crystal & symmetry & theory & ΔH$_f$ [eV per atom] \\
\hline
AlPtZr & P6$_3$/mmc & MS0 & -1.07 \\
Al$_4$N$_3$P & P$\bar{4}$3m & DFT (PBEsol) & -0.96 \\
Al$_6$CuTi & P4/mmm & PET-OMAD-S (machine-learned potential) & -0.20 \\
S$_8$Sn$_2$TaZr & C2/m & PET-MAD-S 1.6 (machine-learned potential) & -1.01 \\